Simulation summary

ZrSe<sub>2</sub> (space group #166) was studied in HSE06+D3(BJ) (remark: doubtful: it includes the strain energy of another functional's geometry), where its energy of formation equals -1.52 eV/atom.
MnRhCoAl (space group F-43m) was studied in DFT-LDA, where its energy of formation equals -0.40 eV/atom.
Pt<sub>3</sub>PdNb<sub>6</sub>Ta<sub>6</sub> (space group #146) was studied in MACE-MPA-0 (machine-learned potential), where its energy of formation equals -0.35 eV/atom.
Within GGA-PBEsol, Al<sub>4</sub>CoZnO<sub>8</sub> (space group #216) is found to have an energy of formation of -2.54 eV/atom.
In experiments on MoN (phase not stated), the formation enthalpy is -17 kcal/mol. MoN (space group #62) was studied in RPA@r2SCAN, where its energy of formation equals -0.42 eV/atom.
Au<sub>5</sub>AgPd<sub>2</sub>Hf<sub>4</sub> (space group #107) (I4mm ordering, 40% unlike pairs) was studied in vdW-DF (remark: doubtful: it includes the strain energy of another functional's geometry), where its energy of formation equals -0.54 eV/atom.
Ga<sub>3</sub>AlAg<sub>4</sub>Te<sub>8</sub> (space group #5) was studied in OFR2 (remark: doubtful: it includes the strain energy of another functional's geometry), where its energy of formation equals -0.30 eV/atom.
NiCoAl2 (space group P4/mmm) was studied in WC, where its energy of formation equals -0.63 eV/atom.
Within r2SCAN+rVV10, Sc6TeS4 (space group C2/m) is found to have an energy of formation of -1.83 eV/atom.
Within RPA@PBEsol, Al<sub>2</sub>PtFe (space group #123) (remark: doubtful: it includes the strain energy of another functional's geometry) is found to have an energy of formation of -0.68 eV/atom.
Ga<sub>4</sub>As<sub>3</sub>N (space group #221) was studied in PET-OMat-S (machine-learned potential), where its energy of formation equals 0.31 eV/atom.
C<sub>28</sub>H<sub>26</sub>Si<sub>2</sub> (space group #2) was studied in rVV10 (remark: doubtful: the cell isn't fully relaxed), where its energy of formation equals -0.07 eV/atom.
Ca<sub>2</sub>SrTe<sub>3</sub> (space group #12) (C2/m configuration) was studied in GGA-PBEsol, where its energy of formation equals -1.67 eV/atom.
OsCoCa<sub>2</sub>O<sub>6</sub> (space group #87) was studied in BEEF-vdW, where its energy of formation equals -1.83 eV/atom.
Within RPA@r2SCAN, Mo<sub>5</sub>V<sub>3</sub> (space group #123) is found to have an energy of formation of -0.11 eV/atom.
Within MACE-MPA-0 (machine-learned potential), AlCd<sub>3</sub>Pd<sub>4</sub> (space group #139) is found to have an energy of formation of -0.51 eV/atom.
Al<sub>4</sub>Ir<sub>2</sub>Fe (space group #139) was studied in HSE (remark: doubtful: it includes the strain energy of another functional's geometry), where its energy of formation equals -0.62 eV/atom.
Au<sub>2</sub>Cr (space group #62) was studied in HSE (remark: not the ground state), where its energy of formation equals -0.07 eV/atom.
Within optB86b-vdW, Zn<sub>3</sub>FeZr<sub>2</sub> (space group #194) (remark: doubtful: it includes the strain energy of another functional's geometry) is found to have an energy of formation of -0.23 eV/atom.
Within HSE, Bi<sub>2</sub>FeNaO<sub>6</sub> (space group #146) is found to have an energy of formation of -1.27 eV/atom.
BaSbTe<sub>2</sub>F (space group #123) was studied in r²SCAN, where its energy of formation equals -1.49 eV/atom.
Ga<sub>5</sub>NiMn<sub>4</sub> (space group #123) was studied in r²SCAN, where its energy of formation equals -0.25 eV/atom.
Within HSE, Ga<sub>2</sub>AlHf<sub>6</sub>N<sub>3</sub> (space group #12) is found to have an energy of formation of -1.09 eV/atom.
CaSrPb<sub>2</sub>Te<sub>4</sub> (space group #10) was studied in r²SCAN, where its energy of formation equals -1.22 eV/atom.
Tl<sub>2</sub>S<sub>5</sub> (space group #12) was studied in GGA-PBEsol, where its energy of formation equals -0.10 eV/atom.
Within SevenNet-l3i5 (machine-learned potential), Pb3CdTe4 (space group P-43m) is found to have an energy of formation of -0.28 eV/atom.
TlInF<sub>6</sub> (space group #147) was studied in HSE, where its energy of formation equals -2.26 eV/atom.
Within PET-OMAD-S (machine-learned potential), Rh<sub>2</sub>CaS<sub>6</sub> (space group #162) is found to have an energy of formation of -0.62 eV/atom.
AgAsSeS (space group #160) was studied in r²SCAN, where its energy of formation equals -0.08 eV/atom.
Within SevenNet-0 (machine-learned potential), K<sub>3</sub>CsS<sub>2</sub> (space group #115) is found to have an energy of formation of -1.05 eV/atom.
Within GGA-PBEsol, MoCa<sub>2</sub>O<sub>5</sub> (space group #107) is found to have an energy of formation of -2.48 eV/atom.
Within r2SCAN+rVV10, Ni<sub>2</sub>Ti<sub>3</sub>Si<sub>3</sub>Ge (space group #8) is found to have an energy of formation of -0.68 eV/atom.